When orthorhombic GaScRbF$_{7}$ (space group Amm2) is calculated with r2SCAN meta-GGA, the avg. distance from Ga to its 7 NNs is 2.003 angstrom.
When P substituting for O in Ba2TiSnO6 (space group Fm-3m) (1 in 24) is calculated with r2SCAN meta-GGA, the computed maximum bandgap in the neighbourhood of the Fermi energy is 1.615 eV.
When a neutral S vacancy (site 2 of 2) in CuIrS2 (space group P21/m) (32-atom cell, from the pure elements) is calculated with GGA-PBEsol, the defect formation enthalpy ΔH$_{f}$ is 2.6 eV.
When a (110) film of Mn2CoZn (about 8 Å thick, with Ge for the outermost Zn) is calculated with r2SCAN meta-GGA, the magnetic moment is 2.0 μB per atom.
When Hg (space group P63/mmc) is calculated with GGA-PBEsol, the computed E$_{LUMO}$ − E$_{HOMO}$ is 0.000 eV.
We ran r2SCAN meta-GGA on a neutral Sb vacancy in Ta2NbSb (space group P42/mmc) (32-atom cell) and found that its DOS near E$_{F}$ (about ±0.4 eV) is 0.789 states/eV per atom.
We ran PBEsol+DMFT on rhombohedral Rh$_{2}$Cr$_{2}$C (10$\bar{1}$1) (space group R$\bar{3}$m) (4.7 Å slab) and found that its maximum long-time d-shell magnetic moment in the paramagnetic phase is 0.953 μ_B, its maximum equal-time d-shell moment is 2.206 μ_B and its mass enhancement m*/m is 1.698.
When SrAgCu2Sb2 (space group P-3m1) is calculated with GGA-PBEsol, the DOS near E$_{F}$ (about ±0.4 eV) is 0.398 states/eV per atom.